Simulation summary

BaHg$_2$B$_2$O$_6$ [P-1] / r2SCAN / r2SCAN gap without the coupling 1.76 eV
LaAu2Sn [P63/mmc] / r2SCAN / mean Bader basin volume (La) 21.6 Å³ / mean Bader basin volume (Au) 25.1 Å³ / mean Bader basin volume (Sn) 24.9 Å³
GaPtPd$_2$ [P4/mbm] / r2SCAN / energy of formation -0.48 eV/atom
Ga$_6$PtMg [C2/m] / r2SCAN / field gradient Vzz (Mg) 2.48 ×10²¹ V/m² / field gradient's asymmetry (Mg) 0.96 / quadrupole coupling size (Mg) 11.9 MHz / highest NQR line (Mg) 3.18 MHz
Au2CuSi [Imm2] / r2SCAN / absorption of a small sphere in water (400 to 700 nm) 16 μm²/μm³ / absorption of a small sphere in water (700 to 1350 nm) 4.2 μm²/μm³
hexagonal HfB$_2$ / r2SCAN / electrons per atom (filled shells, Hf 5d) 3.0 / band centre from the Fermi level (filled shells, Hf 5d) -4.35 eV / electrons per atom (filled shells, B 2p) 2.5 / band centre from the Fermi level (filled shells, B 2p) -5.41 eV
wolframite-type TaGaO$_4$ / r2SCAN / elastic constant (C44) 93.7 GPa / elastic constant (C55) 120 GPa / elastic constant (C66) 84.3 GPa / elastic constant (C15) -15.0 GPa / elastic constant (C25) -36.6 GPa / elastic constant (C35) -19.4 GPa
CrAlNa$_2$F$_8$ [Cmmm] / r²SCAN+U / energy of formation -3.30 eV/atom